| Formula | Symmetry | Functional | Remark | Result |
|---|---|---|---|---|
| NbSb₂(201̄)/Gd₂O₃(110) contact | - | r²SCAN+rVV10 with HSE06 band edges | this method failed a lab check: a barrier's change between two metals on one substrate; 4f levels left out | electron barrier height 2.31 eV; hole barrier height 3.08 eV |
| t-HfO₂(101)/FeSe₂(010) interface, fit 2 | - | r²SCAN+rVV10 | - | interface separation energy 0.453 J m-2; shortest distance across the interface 2.48 angstrom; interfacial dipole shift 0.350 eV |
| Mn₂Au(001)/SiC(110) (F4̄3m) interface | - | r²SCAN+rVV10 | this method failed a lab check: work of separation | interface separation energy 3.01 J m-2 |
| Mn4Fe3Al | Immm | r²SCAN | - | net magnetic moment μ 0.00 μ_B/atom |
| Xe(111)/ThSiO₄(100) interface | - | r²SCAN+rVV10 | - | interface separation energy 0.248 J m-2; shortest distance across the interface 3.43 angstrom; interfacial dipole shift -0.233 eV |
| ZnTe(110)/cubic GeTe(110) junction | - | r²SCAN+rVV10 with HSE06 band edges | - | valence band discontinuity ΔE_v (positive if higher in the film) -0.629 eV; conduction band discontinuity ΔE_c (positive if higher in the film) 1.12 eV |
| MgGeAs₂(001)/InGaAs₂(100) [zincblende (110)] junction, fit 2 | - | r²SCAN+rVV10 with HSE06 band edges | - | valence band discontinuity ΔE_v (positive if higher in the film) -0.283 eV; conduction band discontinuity ΔE_c (positive if higher in the film) 0.671 eV |
| Bi₂Te₃(0001)/K₃As(101̄0) interface | - | r²SCAN+rVV10 | - | interface separation energy 0.398 J m-2; shortest distance across the interface 3.31 angstrom; interfacial dipole shift 2.27 eV |
| BaZnO₂(011̄2)/tetragonal BaTiO₃(110) junction | - | r²SCAN+rVV10 with HSE06 band edges | - | valence band discontinuity ΔE_v (positive if higher in the film) 0.197 eV; conduction band discontinuity ΔE_c (positive if higher in the film) 0.892 eV |
| Pm-3m ZrIr3(111) on Fdd2 PtF4(100) | - | r²SCAN+rVV10 | this method failed a lab check: work of separation | interface separation energy 2.14 J m-2 |
| YSi(001)/YScO₃(001) interface | - | r²SCAN+rVV10 | this method failed a lab check: work of separation | interface separation energy 1.43 J m-2 |
| ErAs(100)/Sb₂Se₃(101) contact, fit 3 | - | r²SCAN+rVV10 with HSE06 band edges | this method failed a lab check: a barrier's change between two metals on one substrate; 4f levels left out | electron barrier height 0.0428 eV; hole barrier height 1.30 eV |
| 2D heterostructure InOBr/PtSe₂ | - | r²SCAN+rVV10 | - | interlayer binding energy 11.3 meV Å⁻²; d_int 3.44 angstrom; dipole-induced potential step at the interface -0.0157 eV |
| P-3m1 MgI2(0001) on I4/mmm La2O2Te(101) | - | r²SCAN+rVV10 | - | interface separation energy 0.282 J m-2; shortest distance across the interface 3.43 angstrom; interfacial dipole shift 0.114 eV |
| Nb in contact with AlGaAs₂(110) | - | r²SCAN | - | interface energy E_int 0.386 J m-2 |
| Zr2TaTe6 | C2/m | r²SCAN | - | incompressibility 21 GPa |
| Cmmm BiTi8O7(010) on Cmcm NiB(110) | - | r²SCAN+rVV10 | - | interface separation energy 2.72 J m-2; shortest distance across the interface 2.62 angstrom; Φ(film) − Φ(substrate) -1.68 eV |
| W(110) on a TaC(001) (rock salt type) substrate | - | r²SCAN+rVV10 | - | work of interfacial separation per unit area 3.99 J m-2; work of adhesion W_ad (at most 2γ_metal) 3.99 J m-2; angle of contact 88.9 °; metal–substrate distance 1.51 angstrom |
| YScO₃(100)/AgGaS₂(110) interface | - | r²SCAN+rVV10 | - | interface separation energy 1.18 J m-2; shortest distance across the interface 1.87 angstrom; interfacial dipole shift -1.33 eV |
| fcc Co(111)/NdZn(111) interface | - | r²SCAN+rVV10 | - | interface separation energy 3.01 J m-2; shortest distance across the interface 2.48 angstrom; Φ(film) − Φ(substrate) 1.23 eV |
| SrZn₂P₂(101̄1)/ZnO(101̄0) junction | - | r²SCAN+rVV10 with HSE06 band edges | - | valence band discontinuity ΔE_v (positive if higher in the film) 2.27 eV; conduction band discontinuity ΔE_c (positive if higher in the film) 1.19 eV |
| In0.5625Ga0.4375As/In0.3125Al0.6875As on In0.625Al0.375As(001) | - | HSE06 + spin-orbit coupling | - | conduction band discontinuity ΔE_c (positive if higher in the second layer) 0.801 eV; valence band discontinuity ΔE_v (positive if higher in the first layer) 0.275 eV; theoretical band gap E_g of the first layer 0.540 eV; theoretical band gap E_g of the second layer 1.62 eV |
| InNbO₃ | #227 | r²SCAN | - | ΔH_f -2.28 eV per atom |
| Au(111)/ScB₁₂(111) interface | - | r²SCAN+rVV10 | - | interface separation energy 2.82 J m-2; shortest distance across the interface 2.17 angstrom; Φ(film) − Φ(substrate) 0.0450 eV |